Zr4S6TeSe, sheet by DFT-HSE06 → ionisation energy 5.93 eV
Ga4AlP4As (Imm2, orthorhombic), (100) surface, 5.8 Å film by MS2 (remark: doubtful: it includes the strain energy of another functional's geometry) → γ_surf 0.94 J m⁻²
Ti2CN (R-3m), (11-20) surface, 7.5 Å film by DFT-r2SCAN → average nearest-neighbour interatomic distance 2.050 angstrom, slab thickness between the outermost nuclei 6.093 angstrom, minimum atomic pair distance r_min 1.992 angstrom
InGa3Al2N6 (P3m1, trigonal), neutral Al vacancy (site 1 of 2), 36-atom cell by DFT-PBE (remark: doubtful: the moment doesn't fit the electron count, so bands are partly filled on this k-mesh) → net spin magnetization integrated over the cell 2.75 Bohr magnetons, largest local spin magnetic moment μ_spin 0.432 Bohr magnetons